Calculated properties

With r2SCAN, we obtain for Yb₂Zn₁₇ (space group R3̄m, #166) a ρλ along the worst axis of 16.0 ×10⁻¹⁶ Ω m².